crystal, space group, case, functional, remark, nominal tensile strain at the stress maximum [%]
tetragonal RuO2 (ruthenium(IV) oxide), P42/mnm, "rutile-type, tension parallel to [110] (other stress components fully relaxed)", DFT (PBEsol), not checked against measurements; in r2SCAN an instability sets in before the peak, 6.9
orthorhombic Mo2C (dimolybdenum carbide), Pbcn, "uniaxial tension along [010] in the ζ-Fe2N-type cell (a < c < b), remaining stress components fully relaxed", DFT (PBEsol), not checked against measurements; the functionals may not fail in the same way; in r2SCAN an instability sets in before the peak, 37.5
hexagonal BN (boron nitride), P63mc, "wurtzite phase, under uniaxial tensile stress in the [2-1-10] direction", DFT (r2SCAN), not checked against measurements; in r2SCAN an instability sets in before the peak, 22.5
BaF2, Fm-3m, "fluorite-type structure, in tension along [111], other stresses relaxed", DFT (r2SCAN), not checked against measurements, 15
cubic ZrC (zirconium carbide), Fm-3m, "under uniaxial tension along [100], all other stress components relaxed", DFT (r2SCAN), not checked against measurements; in r2SCAN an instability sets in before the peak, 20
hexagonal ZnO (zinc oxide), P63mc, "wurtzite phase, under uniaxial tensile stress in the [10-11] direction", DFT (r2SCAN), not checked against measurements, 20
cubic W (tungsten), Pm-3n, "A15 phase, under uniaxial tensile stress along [110]", DFT (r2SCAN), not checked against measurements; in r2SCAN an instability sets in before the peak, 20
cubic Ni3Si (trinickel silicide), Pm-3m, "L1_2 structure, uniaxial tension along [111], all other stress components relaxed", DFT (r2SCAN), not checked against measurements; in r2SCAN an instability sets in before the peak, 20
hexagonal Ge (germanium), P63/mmc, "hexagonal-diamond structure, in tension along [0001], other stresses relaxed", RPBE, not checked against measurements, 16.4
hexagonal Co (cobalt), P63/mmc, "under uniaxial tension along [10-10], all other stress components relaxed", DFT (r2SCAN), "not checked against measurements; this functional wrongly puts hcp cobalt above fcc, which may make its peak early; in PBEsol an instability sets in before the peak", 22.5
cubic BAs (boron arsenide), F-43m, "under uniaxial tension along [211], all other stress components relaxed", RPBE, not checked against measurements, 15
hexagonal WS2 (tungsten disulfide), P63/mmc, "2H phase, stretched in the [0001] direction, transverse and shear stresses relaxed", r²SCAN+rVV10, not checked against measurements, 10